Computed values

## ZrNbW2N4 (11-20) (P-6m2), 7.3 Å thick layer
rMS-RPBEl results
electronic DOS in a window of about ±0.2 eV centered on the Fermi energy: 0.498 states/eV per atom

## NbAu4 (110) (I4/m), 4.5 Å thick layer
HSE results
remark: doubtful: it includes the strain energy of another functional's geometry
surface energy γ: 1.17 J m⁻²

## YSi (P21/m)
HISS results
electronic DOS in a window of about ±0.4 eV centered on the Fermi energy: 0.403 states/eV per atom

## YbCuBi (10-10) (P63mc), 15.9 Å thick layer
r²SCAN+D4 results
electronic DOS in a window of about ±0.2 eV centered on the Fermi energy: 2.450 states/eV per atom